First-principles data

Compound	Space group	Functional	Calculated E_g [eV]
Hf2CoPdGe2	P3m1	HISS+SOC	0.00